First-principles data

* ordered Sn0.125Ge0.125Si0.75 in Pm, monoclinic: LC-ωPBE calculated energy band gap 4.7 eV
* Cd2Ni3Si in R-3m: HISS calculated energy band gap 0.0 eV
* Ir4Sb3AsSe4 in R3: SCAN calculated energy band gap 1.1 eV
* ordered Mg0.5Hg0.5Se in I-42d, tetragonal, uniaxial ε_[001] = +2%, ε⊥ = 0: r2SCAN calculated energy band gap 1.2 eV
* Al2CaSe2Te2 in Pnc2, orthorhombic: LDA calculated energy band gap 1.8 eV
* BiO6PSr in P312, trigonal: HSE06 calculated energy band gap 3.0 eV
* yttrium nickel germanide YNi2Ge in P63/mmc, hexagonal: HSE06 calculated energy band gap 0.0 eV
* lead phosphide PbP in P-3m1, trigonal: LAK calculated energy band gap 0.0 eV
* intermetallic AuSnIn2 in Pm, monoclinic, constrained to the AuAgIn2 lattice: HSEsol calculated energy band gap 0.0 eV
* AlB2-type TaB2 in P6/mmm, -1% uniaxial strain along [11-20]: PBEsol calculated energy band gap 0.0 eV [experimental value: unstrained TaB2 (P6/mmm): band gap 0 eV (metallic, no gap)]
* ε-tantalum mononitride in P-62m, hexagonal, pressurized to 4 GPa: r2SCAN+SOC calculated energy band gap 0.0 eV [experimental value: TaN (ε, hexagonal, P-62m) at ambient pressure: band gap 0 eV (a metal, no gap)]
* magnesium copper gallium selenide MgCuGaSe3 in Cm, monoclinic: r2SCAN calculated energy band gap 0.6 eV